Computed values

orthorhombic Zr$_{3}$Se$_{4}$ (space group Cmmm, No. 65); r2SCAN+rVV10; crystal density 6.32 g cm⁻³; E$_{hull}$ (compound itself excluded from the hull) 90 meV per atom; cohesion energy 5.62 eV atom⁻¹; DOS at the Fermi level 0.54 per eV per atom
orthorhombic HfSn$_{2}$S$_{4}$ (space group Pnma, No. 62); r2SCANh; calculated smallest direct gap 1.78 eV; crystal density 5.27 g cm⁻³; E$_{hull}$ (compound itself excluded from the hull) 32 meV per atom
rhombohedral MnSb$_{7}$ (space group R$\bar{3}$m, No. 166); r2SCAN; maximum local moment m$_{max}$ 4.13 μB; saturation magnetization 0.22 T; absolute DOS spin polarization at E$_{F}$ 38 %; energetic preference for ferromagnetism over the lowest-lying alternative ordering 88 meV per magnetic atom
D023 hafnium trialuminide (space group I4/mmm, No. 139); the Boltzmann equation for a metal (on r2SCAN's electron-phonon coupling, with PBEsol's spin-orbit correction); electron λ$_{mfp}$ (300 K, r2SCAN, any SOC correction applied) 16.7 nm; phonon contribution to the electrical resistivity at 300 K 11.55 μΩ cm; electrical resistivity of a square nanowire 8 nm wide at 300 K (r2SCAN, with any SOC correction) 28.0 μΩ cm; r2SCAN Drude scattering time τ of electrons at 300 K, including any SOC correction 20.1 fs; r2SCAN electrical resistivity anisotropy ratio (max/min, including any SOC correction) 2.00; ρ$_{ph}$(300 K) along the best-conducting direction (r2SCAN, SOC-corrected where applicable) 9.62 μΩ cm [observed: resistivity 16.8 μΩ cm (293 K)]
triclinic CuCo$_{4}$O$_{5}$ (space group P$\bar{1}$, No. 2); r2SCAN+U+rVV10; maximum local moment m$_{max}$ 2.57 μB; saturation magnetization 0.00 T; energetic preference for ferromagnetism over the lowest-lying alternative ordering -78 meV per magnetic atom
monoclinic Mn$_{2}$HF$_{3}$ (space group C2/m, No. 12); r2SCAN+U; calculated bandgap 3.46 eV
orthorhombic In$_{5}$As$_{3}$S$_{3}$ (space group Pmm2, No. 25); AMSET without the carriers' screening of phonons (r2SCAN's bands fitted to HSE06's, with spin-orbit coupling); AMSET-predicted Seebeck coefficient α at n$_{h}$ = 10¹⁹ cm⁻³ and T = 600 K 308 μV/K; hole POP scattering rate at 600 K (undoped crystal) 138.5 per ps
PbLa4Si3O13 (space group P63), temperature: 300; r2SCAN; c-axis lattice thermal conductivity at 300 K from the Boltzmann transport equation with r2SCAN 1.29 W/(m·K)
tetragonal AgCu$_{2}$TaSe$_{4}$ (space group P$\bar{4}$2m, No. 111); HSE06; calculated smallest direct gap 2.97 eV
cubic La$_{3}$S$_{4}$ (space group I$\bar{4}$3d, No. 220); anisotropic Eliashberg theory in PBEsol; T$_{c}$ obtained by solving the anisotropic Eliashberg equations 13.7 K [observed: superconducting temperature 8.2 K (Th3P4 type)]
monoclinic Be$_{2}$B$_{2}$O$_{5}$ (space group Cm, No. 8), temperature: 300; Boltzmann equation in the hybrid HSE06; orientationally averaged κ$_{ph}$ at T = 300 K from the BTE with HSE06 force constants 111.09 W/(m·K); lowest principal lattice thermal conductivity (LTC) at 300 K from an HSE06 phonon BTE calculation 62.41 W/(m·K); ratio of κ$_{L}$ along the most conductive direction to that along the least conductive at 300 K (Boltzmann transport, HSE06) 3.04; mean relative phonon linewidth at 300 K (BTE, HSE06) 0.30 %; HSE06 BTE fraction of phonon thermal conductivity arising from intermode tunneling at 300 K 0.00 %
tetragonal TcAlSi (space group P4/nmm, No. 129); r2SCAN; magnetization M 0.00 μ_B/atom
K2NiF5 (space group P4/mmm); r2SCAN+U; modulus of elasticity in shear 16 GPa; tensile modulus 41 GPa
LiZnGe (space group P-6m2); r2SCAN; magnetization M 0.00 μ_B/atom
trigonal ordered LaIn$_{0.25}$Al$_{0.75}$N$_{2}$ (space group P3$_{1}$21, No. 152); HSE06; calculated bandgap 3.55 eV
CdZnMo2N4 (space group P-3m1); r2SCAN; crystal density 8.42 g cm⁻³; E$_{hull}$ (compound itself excluded from the hull) 103 meV per atom; cohesion energy 4.41 eV atom⁻¹; DOS at the Fermi level 0.05 per eV per atom
cubic palladium ditelluride (space group Pa$\bar{3}$, No. 205), spin-orbit: if heavy; Eliashberg theory (on r2SCAN's linear response, with PBEsol's spin-orbit correction); clean-limit coherence length (r2SCAN, with any SOC correction) 52 nm; λ⟨ω²⟩ (r2SCAN, with any SOC correction) 116 meV²
rhombohedral AgZn$_{3}$(10$\bar{1}$1) (space group R$\bar{3}$m, No. 166); r2SCAN; specific surface energy 0.73 J/m²
CaTi4N5 (space group R-3m); r2SCAN; modulus of elasticity in shear 180 GPa; tensile modulus 434 GPa
rutile-type CaBr2 (space group P42/mnm); r2SCAN, without spin-orbit coupling, over all directions; average electron effective mass 0.89 m_e
cubic LaNiBi (space group F$\bar{4}$3m, No. 216), temperature: 300; Boltzmann equation in r2SCAN; directionally averaged lattice thermal conductivity κ$_{L}$ at 300 K from the r2SCAN phonon BTE 3.40 W/(m·K); minimum over directions of the lattice thermal conductivity κ$_{l}$ at 300 K from r2SCAN Boltzmann transport 3.40 W/(m·K); ratio of κ$_{L}$ in the most conductive direction to that in the least conductive at 300 K (Boltzmann transport, r²SCAN) 1.00; mean ratio of phonon line width to phonon frequency at 300 K (DFT-BTE, r2SCAN) 2.00 %; r2SCAN BTE coherent share of κ$_{lat}$ at 300 K 3.02 %
cubic KBaBiNbO$_{6}$ (space group F$\bar{4}$3m, No. 216); r2SCAN; √⟨v_F²⟩ 5.24 10⁵ m/s; ω$_{p}$,a 3.00 eV; plasma frequency ω$_{p}$ along b 3.00 eV; c-axis plasma frequency 3.00 eV
tetragonal PbSn$_{2}$PoTe$_{2}$ (space group I4/mmm, No. 139); HSE06 with spin-orbit coupling; HSE06 band gap including spin-orbit coupling 0.10 eV; spin splitting at the top of the valence band with the HSE06 hybrid functional 0.000 meV; coefficient of the k-linear term in the valence-band-edge spin splitting calculated with HSE06 0.00 eV Å; Rashba contribution to the spin texture at the valence band edge (HSE06) 0.00 %; conduction-band-edge spin splitting calculated with HSE06 0.000 meV; CBM k-linear spin-splitting strength (HSE06+SOC) 0.00 eV Å
monoclinic PbSn$_{3}$Se$_{4}$ (space group P2$_{1}$/m, No. 11); AMSET without the carriers' screening of phonons (r2SCAN's bands fitted to HSE06's, with spin-orbit coupling); relative contribution of polar optical phonons to electron scattering in the pure crystal at 900 K 86 %; ratio of the maximum n-type power factor along the best axis to the worst-axis power factor at the same carrier concentration (AMSET, 900 K) 3.0; (S²σ)_max along the best-performing axis (n-type, T = 900 K, AMSET) 38.9 μW/(cm K²); AMSET n-type conductivity at 900 K for n = 10¹⁹ cm⁻³ 23 S/cm; electron drift mobility μ computed using AMSET at a carrier density of 10¹⁹ cm⁻³ and 900 K 14 cm2/V·s
orthorhombic MgMnS$_{2}$ (space group Pmn2$_{1}$, No. 31); r2SCAN+rVV10; modulus of elasticity in shear 15 GPa; tensile modulus 39 GPa
monoclinic ZnBeSi$_{2}$N$_{4}$ (space group Pc, No. 7); HSE06; calculated smallest direct gap 6.15 eV; crystal density 4.17 g cm⁻³; E$_{hull}$ (compound itself excluded from the hull) 34 meV per atom
ZnInON (space group Pca21); r2SCAN+rVV10; magnetization M 0.00 μ_B/atom
hexagonal Sc$_{3}$VN$_{4}$ (space group P6$_{3}$/mmc, No. 194); r2SCAN; magnetization M 0.00 μ_B/atom
ScTi2GeO (space group Cmcm); a learned potential, on a structure that the potential relaxed and DFT didn't; mean atomic volume of the structure optimised with a machine-learned potential and not with DFT 14.09 A^3/atom; E$_{f}$ (MLIP energy and geometry, not DFT-relaxed) -1.542 eV atom⁻¹; energy relative to competing phases from a machine-learning potential, on a geometry optimized with the potential but not with DFT 180 meV per atom
trigonal Ni$_{2}$BeSi$_{2}$ (space group P$\bar{3}$m1, No. 164); PBEsol; crystal density 5.42 g cm⁻³; E$_{hull}$ (compound itself excluded from the hull) -18 meV per atom; DOS at the Fermi level 0.22 per eV per atom
rhombohedral K$_{9}$Na$_{3}$HgBe$_{5}$F$_{24}$ (space group R3, No. 146), gap: G0W0; G0W0@r2SCAN (remark: may be a smaller cell's indirect gap); calculated E$_{g}$^dir (G0W0, no excitonic effects) 8.89 eV
monoclinic Zr$_{6}$Ti$_{2}$Re(110) (space group C2/m, No. 12); r2SCAN; specific surface energy 1.87 J/m²